Simulation summary

## CoFe$_6$Ni in P4/mmm, no. 123
DFT (LDA) results
formation energy referenced to the Fm$\bar{3}$m phases of Fe$_3$Co and Fe$_3$Ni: -1.413 meV atom⁻¹